polar Pca2₁ phase of HfO₂ with 3.12 cat.% Ca and compensating vacancies on 1.56% of O sites, biaxially strained (-1%) (001) film, one Hf₃₁CaO₆₃ special quasi-random supercell, monodomain state, direction 1 the long axis and direction 3 the polar axis, with P measured from fluorite by r2SCAN+rVV10 => e33 (clamped-ion) 0.60 C/m2, piezoelectric tensor component e33, internal-displacement contribution -1.63 C/m2, C33 (clamped-ion) 454 GPa
polar orthorhombic (Pca21) ZrO2 with La on 6.25% of the cation sites, Ga on 6.25% of the cation sites and compensating vacancies on 3.12% of the O sites, stress-free, one quasi-random Zr28La2Ga2O62 cell, single domain, axis 1 the long one and 3 along the polarization as counted from fluorite by r2SCAN+rVV10 (remark: the polar phase is strongly distorted) => e33 (clamped-ion) 0.44 C/m2, piezoelectric tensor component e33, internal-displacement contribution -1.37 C/m2, C33 (clamped-ion) 420 GPa
ytterbium-doped wurtzite GaN (4.17% of cation sites), fully relaxed, single Ga₄₆Yb₂N₄₈ SQS, single domain by r2SCAN+rVV10 => e33 (clamped-ion) -0.87 C/m2, piezoelectric tensor component e33, internal-displacement contribution 1.76 C/m2, C33 (clamped-ion) 447 GPa
wurtzite AlN alloyed with Zn and Hf at 8.33% and 8.33% of the cation sites, respectively, fully relaxed, single Al₄₀Zn₄Hf₄N₄₈ SQS, single domain by r2SCAN+rVV10 => e33 (clamped-ion) -0.51 C/m2, piezoelectric tensor component e33, internal-displacement contribution 2.27 C/m2, C33 (clamped-ion) 442 GPa
Sc,F-codoped polar orthorhombic ZrO₂ (Pca2₁) with Sc on 6.25% of cation sites and F on 3.12% of anion sites, fully relaxed, one Zr₃₀Sc₂O₆₂F₂ special quasirandom structure (SQS), single-domain, x_1 along the long axis and x_3 along P, with P referenced to fluorite by r2SCAN+rVV10 => e33 (clamped-ion) 0.62 C/m2, piezoelectric tensor component e33, internal-displacement contribution -2.13 C/m2, C33 (clamped-ion) 416 GPa
polar Pca2₁ phase of HfO₂ with 6.25 cat.% Pb and compensating vacancies on 3.12% of O sites, fully relaxed, one Hf₃₀Pb₂O₆₂ special quasirandom structure (SQS), single-domain, x_1 along the long axis and x_3 along P, with P referenced to fluorite by r2SCAN+rVV10 => e33 (clamped-ion) 0.62 C/m2, piezoelectric tensor component e33, internal-displacement contribution -1.91 C/m2, C33 (clamped-ion) 425 GPa
polar orthorhombic (Pca21) Hf₀.₅Zr₀.₅O₂ with Gd on 6.25% of the cation sites and Ta on 6.25% of the cation sites, fully relaxed, one Hf₁₄Zr₁₄Gd₂Ta₂O₆₄ special quasirandom structure (SQS), single-domain, x_1 along the long axis and x_3 along P, with P referenced to fluorite by r2SCAN+rVV10 => e33 (clamped-ion) 0.64 C/m2, piezoelectric tensor component e33, internal-displacement contribution -2.24 C/m2, C33 (clamped-ion) 435 GPa
polar Pca2₁ phase of Hf₀.₅Zr₀.₅O₂ with 6.25 cat.% Sc and compensating vacancies on 1.56% of O sites, biaxially strained (+1%) (111) film, one Hf₁₅Zr₁₅Sc₂O₆₃ special quasi-random supercell, monodomain state, direction 1 the long axis and direction 3 the polar axis, with P measured from fluorite by r2SCAN+rVV10 => e33 (clamped-ion) 0.60 C/m2, piezoelectric tensor component e33, internal-displacement contribution -1.76 C/m2, C33 (clamped-ion) 425 GPa